Simulation summary

TASK gives interstitial hydrogen close to the interface between pseudomorphic Al0.5Ga0.5N and GaN(0001) (6.3 Å into the Al0.5Ga0.5N from interface 1, the Ga face, (0001), of GaN against Al0.5Ga0.5N, bonded to 1 Ga + 1 N at charge +1, bonded to 2 Al + 1 Ga at charge -1) (remark: one site in one model; a metastable level in HSE06; the H stays a proton, with its electrons on the stack's own atoms; its depth differs with its charge; the same calculation in HSE06 missed its lab check) an energy of the 0/-1 transition level relative to the valence-band edge of GaN of 1.24 eV.
TASK gives a gallium dangling bond bonded to three N with Ge substituted for the gallium atom, near the interface of SiO2 on the polar faces of GaN (0.6 Å into the GaN from interface 1, the Ga face, (0001), of GaN against SiO2) (remark: one site in one model; a metastable level in HSE06; the carrier is trapped on other atoms nearby; the same calculation in HSE06 missed its lab check) an energy of the 0/-1 transition level relative to the valence-band edge of GaN of 2.83 eV.
TASK predicts that oxygen vacancy near the HfO2/GaN(0001) interface (0.8 Å into the amorphous HfO2 from interface 1, the Ga face, (0001), of GaN against HfO2, at a site bonded to 1 Ga + 2 Hf) (remark: one site in one model; one charge is only metastable; the glass itself may hold the carrier; the same calculation in HSE06 missed its lab check) has an energy of the -1/-2 transition level relative to the valence-band edge of GaN of 4.04 eV.
r²SCAN predicts that a near-interface V_Ga at Al2SiO5/GaN(0001) (0.8 Å into the GaN from interface 1, the Ga face, (0001), of GaN against Al2SiO5, at a site bonded to 3 N + 1 O) (remark: one site in one model; a metastable level in HSE06; the defect moves or rebonds away from this site; includes a wider rearrangement of the stack; not converged with the cell's size; a broken-symmetry spin state; the same calculation in HSE06 missed its lab check) has an energy of the +3/0 transition level relative to the valence-band edge of GaN of 0.72 eV.
TASK predicts that Ga vacancy (V_Ga) near the heterojunction of pseudomorphic Al0.25Ga0.75N with GaN(0001) (3.5 Å into the Al0.25Ga0.75N from interface 2, the N face, (000-1), of GaN against Al0.25Ga0.75N, at a site bonded to 4 N) (remark: one site in one model; one charge is only metastable; the defect moves or rebonds away from this site; includes a wider rearrangement of the stack; the same calculation in HSE06 missed its lab check) has an energy of the +4/+3 transition level relative to the valence-band edge of GaN of -0.55 eV and an energy of the +3/0 transition level relative to the valence-band edge of GaN of -0.03 eV.
TASK predicts that an N vacancy with added F near the interface of Si3N4 on the polar faces of GaN (6.0 Å into the GaN from interface 2, the N face, (000-1), of GaN against Si3N4) (remark: one site in one model; the same calculation in HSE06 missed its lab check) has an energy of the +2/0 transition level relative to the valence-band edge of GaN of 2.32 eV.
TASK gives C on N's site with added H near the interface of Al2O3 on GaN(0001) (1.5 Å into the GaN from interface 1, the Ga face, (0001), of GaN against Al2O3) (remark: one site in one model; a metastable level in HSE06; its depth differs with its charge; the same calculation in HSE06 missed its lab check) an energy of the +1/0 transition level relative to the valence-band edge of GaN of 0.00 eV.